interstitial O at the coincidence interface of tetragonal MoSi2(110) with N-terminated WC-type TaN(0001), one solute atom per 0.71 nm², matched at 4:9 surface cells, rotated by 0.1°, TaN strained by 2.8% and 2.5%
functional: DFT (r2SCAN)
remark: not checked against measurements; an idealized interface, with no sites tried inside the TaN
E<sub>seg</sub> at the most stable site, relative to a bulk MoSi<sub>2</sub> interstitial site (negative = bound): -4.29 eV

interstitial O at the (112)[1-10] symmetric tilt grain boundary in C11b MoSi2, most stable interstitial site, one solute atom per 0.82 nm²
functional: DFT (r2SCAN)
remark: not checked against measurements
segregation energy from the MoSi<sub>2</sub> lattice interior, interstitial reference site (negative = stable segregation): -1.89 eV